Relaxed structures from a DFT study of Cd on Ga's site next to Sn on Ga's site in GaN (P63mc)

They can include metastable forms and reference structures, such as a clean host or a free molecule. Learned potentials proposed many of the starting structures, and made any amorphous part.

A periodic cell (CdGa148N150Sn), relaxed in DD-r2SCAN (18.4% exact exchange):
300
Lattice="15.8551 0 0 -7.9275 13.7309 0 0 0 15.4707" pbc="T T T"
Ga 3.229 1.839 0.035
Ga 6.362 1.835 0.009
Ga 9.5 1.834 0.004
Ga 1.586 4.612 0
Ga 4.76 4.583 0.005
Ga 7.929 4.581 0.002
Ga 11.1 4.576 -0.001
Ga -3.18 7.332 0.004
Ga 3.178 7.335 0.004
Ga 6.345 7.321 0.003
Ga 9.511 7.319 0.002
Ga -4.751 10.049 0.009
Ga -1.585 10.068 0
Ga 1.585 10.069 -0.001
Ga 4.749 10.057 0.004
Ga 7.924 10.063 0.005
Ga -6.32 12.761 0.035
Ga -3.166 12.813 0.004
Ga 0.001 12.815 0
Ga 6.312 12.797 0
Cd -0.046 1.857 0.054
N 9.509 1.833 1.948
N 12.681 1.827 1.948
N -1.584 4.581 1.948
N 4.756 4.577 1.948
N 7.927 4.578 1.945
N 11.099 4.576 1.944
N -3.175 7.325 1.948
N 0 7.324 1.943
N 3.174 7.326 1.948
N 6.343 7.322 1.946
N 9.512 7.322 1.945
N -1.587 10.069 1.945
N 1.585 10.069 1.944
N 4.755 10.065 1.948
N 7.927 10.069 1.948
N -3.171 12.816 1.949
N -0.001 12.816 1.945
N 3.17 12.815 1.943
N 3.18 1.831 1.968
N 6.346 1.832 1.951
N 1.586 4.581 1.95
N -4.756 10.065 1.951
N -6.338 12.807 1.968
N 6.339 12.813 1.951
N 0.001 1.83 2.205
Ga 1.594 0.91 2.626
Ga 4.764 0.914 2.591
Ga 7.93 0.914 2.582
Ga 11.097 0.916 2.577
Ga 14.258 0.909 2.624
Ga 0 3.674 2.624
Ga 3.166 3.665 2.588
Ga 6.343 3.664 2.581
Ga 9.514 3.663 2.578
Ga 12.689 3.658 2.576
Ga -1.587 6.409 2.577
Ga 1.586 6.411 2.578
Ga 4.756 6.409 2.579
Ga 7.927 6.408 2.579
Ga 11.098 6.406 2.578
Ga -3.169 9.152 2.582
Ga 0 9.153 2.576
Ga 3.169 9.155 2.581
Ga 6.34 9.153 2.579
Ga 9.512 9.152 2.58
Ga -4.752 11.894 2.591
Ga -1.584 11.899 2.578
Ga 1.586 11.9 2.576
Ga 4.754 11.898 2.578
Ga 7.922 11.902 2.589
N 4.762 0.915 4.534
N 7.928 0.914 4.525
N 11.092 0.914 4.524
N 3.171 3.662 4.535
N 6.343 3.663 4.524
N 9.511 3.662 4.522
N 12.683 3.662 4.525
N -1.588 6.413 4.524
N 1.587 6.414 4.524
N 4.757 6.409 4.523
N 7.927 6.408 4.523
N 11.097 6.408 4.522
N -3.17 9.154 4.525
N 0 9.156 4.521
N 3.169 9.155 4.524
N 6.341 9.152 4.523
N 9.513 9.152 4.524
N -4.753 11.895 4.534
N -1.584 11.899 4.523
N 1.584 11.899 4.521
N 4.752 11.895 4.524
N 7.927 11.899 4.535
N 1.607 0.903 4.574
N 14.248 0.903 4.571
N 0 3.686 4.571
Ga -0.001 1.831 5.142
Ga 3.179 1.832 5.174
Ga 6.347 1.833 5.157
Ga 9.511 1.832 5.154
Ga 12.673 1.833 5.166
Ga -1.593 4.585 5.166
Ga 1.589 4.588 5.169
Ga 4.759 4.58 5.155
Ga 7.929 4.578 5.156
Ga 11.098 4.577 5.152
Ga -3.173 7.324 5.154
Ga -0.001 7.325 5.154
Ga 3.171 7.326 5.155
Ga 6.342 7.323 5.156
Ga 9.513 7.321 5.156
Ga -4.756 10.064 5.157
Ga -1.584 10.069 5.156
Ga 1.584 10.07 5.155
Ga 4.754 10.067 5.155
Ga 7.926 10.065 5.155
Ga -6.339 12.808 5.174
Ga -3.167 12.813 5.158
Ga 0.001 12.814 5.156
Ga 3.169 12.815 5.154
Ga 6.334 12.807 5.169
N -0.001 1.831 7.107
N 3.176 1.833 7.122
N 6.346 1.833 7.101
N 9.51 1.833 7.099
N 12.674 1.834 7.109
N -1.594 4.584 7.109
N 1.59 4.585 7.111
N 4.762 4.581 7.099
N 7.928 4.578 7.1
N 11.093 4.58 7.097
N -3.174 7.324 7.099
N -0.001 7.326 7.098
N 3.172 7.325 7.1
N 6.342 7.323 7.1
N 9.512 7.322 7.1
N -4.757 10.064 7.101
N -1.586 10.07 7.101
N 1.584 10.07 7.1
N 4.755 10.067 7.1
N 7.926 10.062 7.099
N -6.342 12.81 7.122
N -3.167 12.813 7.101
N 0 12.815 7.101
N 3.168 12.814 7.098
N 6.337 12.808 7.11
Ga 1.582 0.917 7.732
Ga 4.767 0.912 7.728
Ga 7.93 0.915 7.732
Ga 11.092 0.913 7.731
Ga 14.262 0.914 7.72
Ga -0.003 3.668 7.72
Ga 3.176 3.673 7.726
Ga 6.344 3.664 7.733
Ga 9.512 3.662 7.732
Ga 12.676 3.666 7.731
Ga -1.587 6.415 7.731
Ga 1.585 6.416 7.734
Ga 4.757 6.411 7.732
Ga 7.927 6.408 7.733
Ga 11.097 6.408 7.732
Ga -3.17 9.152 7.732
Ga 0 9.155 7.734
Ga 3.169 9.155 7.733
Ga 6.339 9.152 7.732
Ga 9.512 9.15 7.733
Ga -4.748 11.892 7.728
Ga -1.582 11.898 7.735
Ga 1.585 11.899 7.734
Ga 4.749 11.896 7.734
Ga 7.92 11.89 7.726
N 1.584 0.916 9.706
N 4.77 0.91 9.672
N 7.929 0.914 9.676
N 11.088 0.911 9.672
N 14.256 0.912 9.669
N -0.004 3.674 9.669
N 3.178 3.676 9.668
N 6.343 3.663 9.678
N 9.511 3.662 9.677
N 12.676 3.666 9.67
N -1.587 6.418 9.672
N 1.585 6.417 9.676
N 4.756 6.412 9.676
N 7.927 6.408 9.678
N 11.097 6.409 9.677
N -3.169 9.153 9.676
N -0.001 9.156 9.679
N 3.169 9.155 9.677
N 6.338 9.152 9.676
N 9.512 9.152 9.678
N -4.745 11.891 9.672
N -1.584 11.899 9.681
N 1.583 11.899 9.679
N 4.748 11.896 9.676
N 7.919 11.887 9.667
Ga -0.03 1.848 10.269
Ga 3.199 1.849 10.257
Ga 6.352 1.834 10.308
Ga 9.511 1.832 10.31
Ga 12.667 1.836 10.295
Ga -1.599 4.589 10.295
Ga 1.589 4.587 10.297
Ga 4.764 4.586 10.31
Ga 7.929 4.578 10.312
Ga 11.094 4.579 10.313
Ga -3.173 7.324 10.31
Ga -0.002 7.326 10.313
Ga 3.171 7.327 10.312
Ga 6.342 7.323 10.311
Ga 9.513 7.32 10.312
Ga -4.754 10.058 10.308
Ga -1.585 10.068 10.313
Ga 1.584 10.07 10.313
Ga 4.753 10.067 10.312
Ga 7.923 10.058 10.31
Ga -6.344 12.782 10.257
Ga -3.167 12.813 10.312
Ga 0.001 12.815 10.313
Ga 3.167 12.815 10.313
Ga 6.335 12.808 10.297
N 12.648 1.845 12.228
N -0.083 1.878 12.235
N 3.257 1.882 12.211
N -1.616 4.601 12.228
N 1.6 4.586 12.233
N -6.343 12.715 12.211
N 6.341 12.798 12.233
N 6.361 1.838 12.252
N 9.507 1.835 12.252
N 4.773 4.592 12.255
N 7.93 4.58 12.256
N 11.091 4.581 12.256
N -3.178 7.326 12.252
N -0.002 7.324 12.257
N 3.175 7.327 12.254
N 6.344 7.322 12.255
N 9.511 7.32 12.256
N -4.754 10.049 12.252
N 7.923 10.047 12.255
N -1.587 10.069 12.258
N 1.584 10.07 12.257
N 4.755 10.064 12.254
N -3.175 12.818 12.261
N -0.001 12.817 12.258
N 3.169 12.816 12.257
Sn 1.594 0.91 12.871
Ga 4.811 0.914 12.903
Ga 7.938 0.916 12.894
Ga 11.083 0.918 12.895
Ga 14.185 0.894 12.88
Ga -0.024 3.745 12.88
Ga 3.19 3.712 12.896
Ga 6.351 3.668 12.895
Ga 9.512 3.663 12.893
Ga 12.676 3.666 12.889
Ga -1.596 6.419 12.895
Ga 1.588 6.418 12.895
Ga 4.76 6.419 12.894
Ga 7.928 6.407 12.892
Ga 11.097 6.407 12.893
Ga -3.166 9.145 12.894
Ga 6.334 9.144 12.894
Ga 9.512 9.143 12.895
Ga 0.001 9.155 12.894
Ga 3.169 9.155 12.893
Ga -4.728 11.854 12.903
Ga -1.579 11.896 12.895
Ga 1.585 11.899 12.894
Ga 4.748 11.892 12.895
Ga 7.893 11.858 12.897
N 14.081 0.805 14.758
N 4.797 0.915 14.839
N 7.927 0.914 14.836
N 11.055 0.913 14.835
N 3.174 3.663 14.837
N 6.344 3.665 14.839
N 9.509 3.664 14.837
N 12.682 3.662 14.834
N 0.001 3.879 14.758
N -1.606 6.446 14.835
N 1.605 6.445 14.835
N 4.76 6.411 14.838
N 7.927 6.408 14.836
N 11.094 6.409 14.837
N 6.341 9.149 14.838
N -3.17 9.155 14.836
N -0.001 9.16 14.836
N 3.169 9.155 14.835
N 9.511 9.15 14.839
N -4.737 11.865 14.839
N -1.584 11.899 14.837
N 1.58 11.897 14.836
N 4.734 11.864 14.835
N 7.928 11.897 14.837
N 1.768 0.81 14.858
Ga 12.65 1.819 15.467
Ga -1.592 4.612 15.467
Ga -0.001 7.327 15.466
Ga 3.167 12.814 15.466

A periodic cell (CdGa148N150Sn), relaxed in r2SCAN:
300
Lattice="15.919 0 0 -7.9595 13.7863 0 0 0 15.5531" pbc="T T T"
Ga 3.243 1.847 0.036
Ga 6.388 1.843 0.01
Ga 9.539 1.841 0.005
Ga 1.593 4.631 0.001
Ga 4.78 4.601 0.006
Ga 7.962 4.599 0.003
Ga 11.145 4.595 0
Ga 9.549 7.349 0.003
Ga -3.193 7.362 0.005
Ga 3.191 7.365 0.005
Ga 6.37 7.351 0.004
Ga -4.77 10.09 0.01
Ga -1.591 10.109 0.001
Ga 1.591 10.11 0
Ga 4.768 10.097 0.005
Ga 7.956 10.103 0.006
Ga -6.346 12.811 0.036
Ga 6.337 12.849 0.001
Ga -3.179 12.864 0.005
Ga 0.001 12.867 0.001
Cd -0.048 1.866 0.056
N 3.193 1.839 1.977
N 6.372 1.84 1.96
N 9.548 1.84 1.957
N 12.733 1.835 1.957
N -1.591 4.599 1.957
N 1.592 4.599 1.96
N 4.775 4.596 1.958
N 7.959 4.597 1.955
N 11.144 4.595 1.954
N -3.187 7.355 1.957
N 0 7.354 1.952
N 3.187 7.355 1.957
N 6.369 7.352 1.955
N 9.55 7.352 1.955
N -4.775 10.105 1.96
N -1.593 10.11 1.954
N 1.592 10.11 1.953
N 4.775 10.106 1.957
N 7.959 10.11 1.958
N -6.364 12.858 1.977
N -3.184 12.867 1.959
N -0.001 12.868 1.954
N 3.182 12.867 1.952
N 6.364 12.865 1.96
N 0.001 1.837 2.216
Ga 1.601 0.914 2.64
Ga 4.783 0.918 2.606
Ga 7.962 0.918 2.597
Ga 11.142 0.919 2.592
Ga 14.316 0.913 2.638
Ga 0 3.689 2.638
Ga 3.179 3.68 2.603
Ga 6.369 3.678 2.595
Ga 9.553 3.677 2.593
Ga 12.74 3.673 2.59
Ga -1.593 6.434 2.592
Ga 1.592 6.436 2.593
Ga 4.776 6.435 2.594
Ga 7.96 6.433 2.594
Ga 11.143 6.432 2.593
Ga -3.182 9.189 2.597
Ga 0 9.19 2.591
Ga 3.182 9.191 2.595
Ga 6.366 9.19 2.594
Ga 9.55 9.189 2.595
Ga -4.771 11.942 2.606
Ga -1.59 11.947 2.593
Ga 1.592 11.948 2.591
Ga 4.773 11.946 2.593
Ga 7.954 11.95 2.603
N 7.96 0.918 4.548
N 11.137 0.918 4.547
N 6.369 3.677 4.547
N 9.55 3.677 4.545
N 12.734 3.677 4.548
N -1.594 6.439 4.547
N 1.594 6.44 4.547
N 4.776 6.435 4.547
N 7.959 6.434 4.547
N 11.142 6.434 4.545
N -3.183 9.191 4.548
N 0 9.192 4.544
N 3.182 9.192 4.547
N 6.366 9.189 4.547
N 9.551 9.189 4.547
N -1.59 11.947 4.546
N 1.59 11.947 4.544
N 4.771 11.943 4.547
N 1.613 0.906 4.596
N 4.782 0.918 4.557
N 14.305 0.907 4.594
N 0 3.701 4.594
N 3.184 3.677 4.558
N -4.772 11.943 4.557
N 7.959 11.947 4.558
Ga -0.001 1.839 5.17
Ga 3.192 1.839 5.202
Ga 6.373 1.84 5.185
Ga 9.55 1.839 5.183
Ga 12.724 1.84 5.195
Ga -1.599 4.604 5.195
Ga 1.595 4.606 5.197
Ga 4.778 4.598 5.183
Ga 7.96 4.596 5.184
Ga 11.142 4.596 5.181
Ga -3.185 7.353 5.183
Ga -0.001 7.355 5.182
Ga 3.184 7.355 5.184
Ga 6.368 7.352 5.184
Ga 9.551 7.351 5.184
Ga -4.775 10.104 5.185
Ga -1.591 10.11 5.184
Ga 1.591 10.11 5.183
Ga 4.773 10.108 5.184
Ga 7.958 10.106 5.183
Ga -6.365 12.86 5.202
Ga -3.18 12.865 5.186
Ga 0.001 12.866 5.184
Ga 3.182 12.867 5.182
Ga 6.36 12.859 5.197
N -0.001 1.838 7.143
N 6.372 1.841 7.138
N 9.549 1.84 7.135
N 12.725 1.842 7.145
N -1.6 4.602 7.145
N 1.596 4.604 7.147
N 4.781 4.6 7.136
N 7.959 4.597 7.137
N 11.138 4.598 7.134
N -3.187 7.354 7.135
N -0.001 7.356 7.135
N 3.185 7.355 7.137
N 6.368 7.352 7.137
N 9.55 7.352 7.137
N -4.776 10.105 7.138
N -1.592 10.11 7.138
N 1.591 10.11 7.137
N 4.774 10.108 7.137
N 7.958 10.103 7.136
N -3.18 12.865 7.138
N 0 12.867 7.138
N 3.18 12.866 7.135
N 6.362 12.859 7.147
N 3.189 1.84 7.158
N -6.367 12.861 7.158
Ga 1.588 0.921 7.773
Ga 4.786 0.915 7.77
Ga 7.962 0.919 7.774
Ga 11.136 0.917 7.774
Ga 14.32 0.918 7.762
Ga -0.003 3.683 7.762
Ga 3.189 3.688 7.768
Ga 6.37 3.679 7.775
Ga 9.55 3.677 7.774
Ga 12.727 3.681 7.773
Ga -1.594 6.44 7.774
Ga 1.591 6.442 7.776
Ga 4.776 6.437 7.774
Ga 7.959 6.434 7.775
Ga 11.142 6.434 7.774
Ga -3.182 9.189 7.774
Ga 0 9.192 7.776
Ga 3.182 9.192 7.775
Ga 6.365 9.189 7.774
Ga 9.55 9.187 7.775
Ga -4.768 11.941 7.77
Ga -1.589 11.946 7.777
Ga 1.591 11.947 7.776
Ga 4.768 11.944 7.776
Ga 7.952 11.937 7.768
N 4.79 0.913 9.722
N 7.961 0.917 9.727
N 11.133 0.915 9.723
N 14.314 0.915 9.719
N -0.004 3.69 9.719
N 3.191 3.691 9.718
N 6.369 3.678 9.728
N 9.55 3.677 9.727
N 12.727 3.681 9.72
N -1.593 6.444 9.723
N 1.591 6.443 9.726
N 4.776 6.438 9.727
N 7.959 6.434 9.729
N 11.142 6.435 9.727
N -3.182 9.19 9.727
N -0.001 9.193 9.729
N 3.181 9.192 9.727
N 6.364 9.189 9.727
N 9.55 9.189 9.728
N -4.764 11.939 9.722
N -1.591 11.947 9.732
N 1.59 11.947 9.729
N 4.767 11.944 9.726
N 7.95 11.935 9.718
N 1.591 0.92 9.755
Ga -0.03 1.855 10.324
Ga 3.212 1.856 10.312
Ga -6.369 12.834 10.312
Ga 6.378 1.841 10.364
Ga 9.549 1.84 10.366
Ga 12.718 1.844 10.351
Ga -1.606 4.608 10.351
Ga 1.595 4.605 10.353
Ga 4.783 4.605 10.366
Ga 7.961 4.597 10.368
Ga 11.139 4.598 10.369
Ga -3.186 7.353 10.366
Ga -0.002 7.356 10.369
Ga 3.184 7.356 10.368
Ga 6.367 7.353 10.367
Ga 9.551 7.35 10.368
Ga -4.773 10.099 10.364
Ga -1.591 10.109 10.369
Ga 1.591 10.11 10.368
Ga 4.772 10.108 10.368
Ga 7.955 10.099 10.366
Ga -3.18 12.865 10.368
Ga 0.001 12.867 10.369
Ga 3.18 12.867 10.369
Ga 6.36 12.859 10.353
N 6.387 1.846 12.316
N 9.545 1.843 12.316
N -0.087 1.888 12.297
N 3.273 1.892 12.274
N 12.698 1.852 12.293
N -1.622 4.62 12.293
N 1.607 4.605 12.298
N 4.792 4.611 12.319
N 7.961 4.598 12.32
N 11.136 4.6 12.32
N 9.55 7.349 12.32
N -3.191 7.355 12.316
N -0.002 7.354 12.322
N 3.187 7.356 12.318
N 6.37 7.351 12.319
N -4.773 10.089 12.316
N -1.594 10.11 12.322
N 1.591 10.11 12.321
N 4.774 10.105 12.318
N 7.954 10.088 12.319
N -6.369 12.763 12.274
N 6.366 12.849 12.298
N -3.188 12.869 12.325
N -0.001 12.868 12.322
N 3.182 12.868 12.322
Sn 1.6 0.914 12.942
Ga 14.242 0.897 12.95
Ga -0.024 3.761 12.95
Ga 4.831 0.917 12.973
Ga 7.97 0.919 12.964
Ga 11.128 0.922 12.965
Ga 3.203 3.728 12.966
Ga 6.376 3.682 12.965
Ga 9.551 3.678 12.963
Ga 12.727 3.681 12.959
Ga -1.602 6.445 12.965
Ga 1.595 6.445 12.965
Ga 4.78 6.445 12.964
Ga 7.96 6.433 12.961
Ga 11.141 6.433 12.963
Ga -3.179 9.182 12.964
Ga 0.001 9.192 12.963
Ga 3.182 9.192 12.962
Ga 6.359 9.181 12.964
Ga 9.55 9.18 12.965
Ga -4.747 11.901 12.973
Ga -1.586 11.944 12.965
Ga 1.591 11.947 12.963
Ga 4.767 11.94 12.965
Ga 7.924 11.905 12.966
N 14.137 0.808 14.836
N 0.001 3.896 14.836
N 1.775 0.813 14.942
N 4.817 0.919 14.917
N 7.959 0.917 14.914
N 11.099 0.917 14.913
N 3.186 3.678 14.915
N 6.37 3.679 14.917
N 9.548 3.679 14.915
N 12.734 3.677 14.912
N 4.779 6.437 14.916
N 7.959 6.434 14.914
N 11.139 6.435 14.915
N -1.612 6.472 14.913
N 1.612 6.471 14.913
N -3.183 9.192 14.914
N -0.001 9.197 14.914
N 3.182 9.192 14.913
N 6.367 9.186 14.916
N 9.55 9.187 14.917
N -4.755 11.912 14.917
N -1.59 11.947 14.915
N 1.586 11.945 14.914
N 4.753 11.912 14.913
N 7.959 11.945 14.915
Ga -0.001 7.356 15.549
Ga 3.18 12.866 15.549
Ga 12.702 1.826 15.55
Ga -1.599 4.63 15.55

A periodic cell (CdGa148N150Sn, charge +1, net moment 1 μB), relaxed in HSEsol:
300
Lattice="15.8109 0 0 -7.9054 13.6926 0 0 0 15.4283" pbc="T T T"
Ga 3.233 1.838 0.033
Ga 6.347 1.831 0.007
Ga 9.47 1.829 0.003
Ga 12.597 1.82 0
Cd -0.047 1.852 0
Ga -1.602 4.612 0
Ga 1.598 4.613 0.003
Ga 4.753 4.573 0.004
Ga 7.907 4.569 0
Ga 11.062 4.567 -0.001
Ga -3.174 7.315 0.003
Ga 3.172 7.318 0.002
Ga 6.328 7.3 0.001
Ga 9.483 7.298 0
Ga -4.737 10.019 0.007
Ga -1.581 10.041 -0.001
Ga 4.735 10.025 0.002
Ga 7.903 10.028 0.004
Ga -6.3 12.712 0.033
Ga 6.291 12.74 0.003
Ga -3.154 12.775 0.003
Ga 0 12.779 -0.001
N 6.328 1.828 1.944
N 9.48 1.829 1.941
N 12.638 1.826 1.944
N -1.587 4.573 1.944
N 1.586 4.572 1.946
N 4.743 4.565 1.942
N 7.905 4.566 1.939
N 11.066 4.565 1.939
N -3.168 7.306 1.941
N -0.001 7.304 1.938
N 3.167 7.306 1.941
N 6.325 7.302 1.939
N 9.484 7.302 1.939
N -4.744 10.036 1.944
N -1.583 10.041 1.938
N 1.581 10.041 1.938
N 4.742 10.035 1.941
N 7.904 10.04 1.942
N -3.164 12.78 1.943
N -0.001 12.781 1.938
N 3.16 12.779 1.938
N 6.32 12.771 1.946
N 3.175 1.829 1.961
N -6.321 12.767 1.961
N -0.005 1.828 2.217
Ga 1.635 0.881 2.61
Ga 4.761 0.91 2.585
Ga 7.906 0.911 2.575
Ga 11.052 0.91 2.573
Ga 14.168 0.879 2.61
Ga -0.002 3.722 2.61
Ga 3.166 3.66 2.585
Ga 6.327 3.654 2.574
Ga 9.484 3.653 2.572
Ga 12.643 3.654 2.574
Ga -1.587 6.404 2.573
Ga 1.585 6.406 2.574
Ga 4.745 6.393 2.573
Ga 7.905 6.39 2.572
Ga 11.064 6.39 2.572
Ga -3.161 9.128 2.575
Ga 0 9.131 2.569
Ga 3.16 9.129 2.574
Ga 6.322 9.125 2.573
Ga 9.485 9.124 2.574
Ga -4.732 11.853 2.585
Ga -1.578 11.865 2.571
Ga 1.578 11.865 2.569
Ga 4.731 11.855 2.574
Ga 7.899 11.859 2.586
N 1.589 0.908 4.544
N 4.745 0.913 4.521
N 7.905 0.911 4.512
N 11.063 0.912 4.512
N 14.219 0.908 4.543
N -0.001 3.663 4.543
N 3.162 3.653 4.522
N 6.325 3.652 4.511
N 9.485 3.652 4.51
N 12.647 3.652 4.513
N -1.583 6.394 4.512
N 1.581 6.394 4.512
N 4.743 6.391 4.511
N 7.905 6.39 4.51
N 11.066 6.391 4.51
N -3.161 9.129 4.512
N -0.001 9.13 4.508
N 3.16 9.129 4.511
N 6.323 9.128 4.511
N 9.486 9.127 4.511
N -4.742 11.865 4.521
N -1.581 11.866 4.509
N 1.579 11.867 4.508
N 4.739 11.864 4.512
N 7.904 11.866 4.522
Ga 6.33 1.828 5.144
Ga 9.483 1.827 5.142
Ga 4.749 4.569 5.143
Ga 7.906 4.566 5.142
Ga 11.062 4.567 5.142
Ga -3.166 7.305 5.142
Ga -0.001 7.307 5.143
Ga 3.164 7.306 5.143
Ga 6.325 7.302 5.142
Ga 9.485 7.301 5.142
Ga -4.743 10.035 5.144
Ga -1.58 10.041 5.142
Ga 1.579 10.042 5.142
Ga 4.741 10.038 5.143
Ga 7.904 10.033 5.143
Ga -3.157 12.777 5.145
Ga 0 12.778 5.142
Ga 3.157 12.778 5.143
Ga -0.002 1.827 5.153
Ga 3.174 1.831 5.16
Ga 12.632 1.832 5.153
Ga -1.595 4.575 5.153
Ga 1.59 4.577 5.155
Ga -6.323 12.767 5.16
Ga 6.317 12.765 5.155
N -0.001 1.826 7.095
N 3.162 1.826 7.099
N 6.327 1.828 7.081
N 9.485 1.827 7.08
N 12.644 1.827 7.087
N -1.585 4.567 7.087
N 1.581 4.569 7.088
N 4.747 4.567 7.08
N 7.906 4.565 7.08
N 11.065 4.565 7.079
N -3.164 7.303 7.08
N -0.001 7.305 7.08
N 3.162 7.304 7.081
N 6.325 7.302 7.08
N 9.486 7.302 7.08
N -4.744 10.037 7.081
N -1.581 10.041 7.081
N 1.58 10.042 7.08
N 4.742 10.04 7.081
N 7.904 10.036 7.08
N -6.325 12.779 7.099
N -3.159 12.778 7.082
N 0 12.779 7.081
N 3.16 12.779 7.08
N 6.32 12.777 7.088
Ga 1.58 0.913 7.722
Ga 4.755 0.908 7.706
Ga 7.908 0.912 7.711
Ga 11.06 0.91 7.712
Ga 14.221 0.91 7.711
Ga -0.003 3.66 7.711
Ga 3.167 3.663 7.706
Ga 6.327 3.654 7.712
Ga 9.485 3.652 7.712
Ga 12.642 3.655 7.712
Ga -1.583 6.397 7.712
Ga 1.58 6.399 7.714
Ga 4.744 6.394 7.711
Ga 7.905 6.39 7.712
Ga 11.066 6.39 7.712
Ga -3.16 9.127 7.711
Ga 0 9.13 7.713
Ga 3.16 9.129 7.712
Ga 6.321 9.125 7.711
Ga 9.486 9.124 7.712
Ga -4.734 11.859 7.706
Ga -1.577 11.864 7.714
Ga 1.579 11.866 7.713
Ga 4.735 11.862 7.714
Ga 7.898 11.857 7.706
N 4.756 0.908 9.646
N 7.908 0.911 9.649
N 11.061 0.91 9.648
N 3.167 3.664 9.644
N 12.645 3.653 9.649
N -1.582 6.396 9.648
N 4.743 6.393 9.649
N -3.16 9.127 9.649
N 3.16 9.129 9.65
N 6.321 9.126 9.649
N -4.733 11.858 9.646
N 7.896 11.856 9.644
N 1.579 0.914 9.688
N 14.219 0.91 9.652
N -0.003 3.662 9.652
N 6.325 3.653 9.651
N 9.486 3.652 9.65
N 1.58 6.395 9.651
N 7.905 6.39 9.651
N 11.067 6.39 9.65
N 0 9.129 9.652
N 9.486 9.126 9.651
N -1.58 11.866 9.654
N 1.58 11.866 9.652
N 4.738 11.864 9.651
Ga 3.192 1.843 10.232
Ga -6.325 12.744 10.232
Ga -0.028 1.842 10.252
Ga 6.336 1.829 10.278
Ga 9.484 1.827 10.281
Ga 12.632 1.83 10.274
Ga -1.593 4.576 10.274
Ga 1.585 4.575 10.275
Ga 4.752 4.574 10.28
Ga 7.908 4.566 10.283
Ga 11.063 4.567 10.284
Ga -3.165 7.303 10.281
Ga -0.001 7.306 10.284
Ga 3.164 7.307 10.282
Ga 6.325 7.302 10.282
Ga 9.486 7.299 10.283
Ga -4.74 10.029 10.278
Ga -1.58 10.04 10.283
Ga 1.58 10.041 10.283
Ga 4.74 10.038 10.282
Ga 7.901 10.028 10.28
Ga -3.157 12.776 10.282
Ga 0.002 12.779 10.283
Ga 3.158 12.779 10.284
Ga 6.317 12.771 10.275
N 6.345 1.833 12.217
N 9.482 1.83 12.218
N 12.618 1.836 12.209
N -0.078 1.87 12.222
N 3.25 1.876 12.185
N -1.606 4.585 12.209
N 1.593 4.571 12.213
N 4.76 4.578 12.221
N 7.908 4.567 12.221
N 11.062 4.567 12.223
N -3.168 7.304 12.218
N -0.001 7.303 12.224
N 3.166 7.305 12.22
N 6.327 7.301 12.22
N 9.486 7.298 12.221
N -4.74 10.019 12.217
N -1.582 10.041 12.223
N 1.58 10.041 12.222
N 4.743 10.036 12.22
N 7.901 10.02 12.221
N -6.324 12.679 12.185
N -3.166 12.782 12.226
N -0.001 12.781 12.223
N 3.161 12.78 12.224
N 6.324 12.766 12.213
Sn 1.6 0.901 12.839
Ga 4.804 0.908 12.865
Ga 7.916 0.912 12.856
Ga 11.048 0.912 12.858
Ga 14.149 0.889 12.852
Ga -0.02 3.733 12.852
Ga 3.186 3.703 12.863
Ga 6.335 3.657 12.857
Ga 9.485 3.653 12.856
Ga 12.638 3.657 12.857
Ga -1.591 6.406 12.858
Ga 1.585 6.406 12.858
Ga 4.749 6.402 12.857
Ga 7.906 6.389 12.855
Ga 11.065 6.39 12.856
Ga -3.156 9.119 12.856
Ga 0.001 9.131 12.856
Ga 3.16 9.129 12.855
Ga 6.316 9.117 12.857
Ga 9.486 9.116 12.857
Ga -4.709 11.816 12.865
Ga 7.872 11.82 12.863
Ga -1.573 11.862 12.857
Ga 1.579 11.865 12.856
Ga 4.731 11.855 12.858
N 1.749 0.816 14.843
N 14.05 0.806 14.754
N 4.782 0.911 14.797
N 7.904 0.91 14.793
N 11.024 0.909 14.794
N 3.165 3.653 14.799
N 6.327 3.654 14.796
N 9.483 3.653 14.795
N 12.647 3.652 14.799
N 0.002 3.86 14.754
N -1.6 6.43 14.794
N 1.6 6.428 14.794
N 4.746 6.393 14.796
N 7.905 6.39 14.794
N 11.064 6.392 14.795
N -3.161 9.13 14.793
N -0.001 9.135 14.794
N 3.159 9.13 14.792
N 6.323 9.124 14.796
N 9.486 9.125 14.796
N -4.723 11.834 14.797
N 4.719 11.831 14.794
N -1.579 11.866 14.795
N 1.575 11.864 14.794
N 7.905 11.863 14.799
Ga -0.001 7.311 15.424
Ga 1.58 10.042 15.426
Ga 3.154 12.776 15.424
